First-principles data

* a free-standing (110) film of 8 cation layers cut from polar orthorhombic (Pca21) Hf0.5Zr0.5O2, polar axis c, Hf and Zr in alternate planes, bare: r²SCAN+rVV10 (remark: not checked against measurements; the k-mesh can miss a band edge) two-surface average ionization energy (IE) 5.84 eV, EA (average of both surfaces) 1.82 eV, theoretical band-gap energy (counting any surface states) 4.0 eV